First-principles data

When rhombohedral PbGe2Si5 in R3m is calculated with GFN1-xTB (tight binding), the density of states within about 0.2 eV of the Fermi level is 0.209 states/eV per atom, the shear modulus (Hill average) is 25.79 GPa, the Young's modulus (Hill average) is 68.02 GPa, the elastic constant C11 is 95.86 GPa, the elastic constant C12 is 40.33 GPa and the elastic constant C13 is 44.04 GPa.
We ran rigid-ion Morse (force field) on tetragonal SrSc2TiO6 in P4/mmm (remark: without LO-TO splitting) and found that its top optical phonon is 925 cm⁻¹.
We ran SevenNet-l3i5 (machine-learned potential) on rhombohedral CaSc2NbO6 in R32 and found that its energy of formation is -2.9 eV per atom.
When orthorhombic SrHf7 in Pmm2 (+0.75% biaxial strain in the (001) plane) is calculated with WC, the density of states within about 0.2 eV of the Fermi level is 0.863 states/eV per atom.
We ran HSE06@PBE on trigonal Cd7ZnSe8 in P3m1 and found that its calculated band gap is 1.4 eV.
We ran PBEsol+U on hexagonal PbMnO3 in P6_3/mmc and found that its calculated band gap is 1.2 eV.
We ran PBE+U on monoclinic BiCoO2F2 in C2/c and found that its calculated gap between filled and empty bands at the mesh's k-points, which can be wider than the band gap (0 if under 0.1 eV) is 1.40 eV.
When YRe2SiC in Cmcm (+2% biaxial strain in the (001) plane) is calculated with GGA-PBE, the longest distance from Si to its first shell of neighbours is 2.508 Å and the strain normal to the (001) plane is -2.006 %.